Hg6ZnSe3Te4 (space group Cm), neutral selenium self-interstitial (Se_i), 42-atom cell
functional: DFT-LDA
computed energy gap between occupied and unoccupied states: 0.000 eV

HfTiS2Se2 (space group C2/m), sheet, 4 layers
functional: r2SCAN+D3(BJ)
computed E_gap: 0.23 eV

HfRhNiZn (space group I-4m2), molybdenum on the hafnium site (Mo_Hf), 1 in 8
functional: TM
density of states within about 0.4 eV of the Fermi energy: 0.440 states/eV per atom

SrMg2Au (space group Cmcm), (110) surface, 16.4 Å film
functional: BEEF-vdW
remark: doubtful: it includes the strain energy of another functional's geometry
E_surf: 0.77 J/m2